Calculated properties

VGa3Sb4 (space group P-43m, no. 215) | r²SCAN+rVV10 | net magnetization 0.00 μB/atom
AlAsSe3 (space group Cmc21) | optB88-vdW | net magnetization 0.00 μB/atom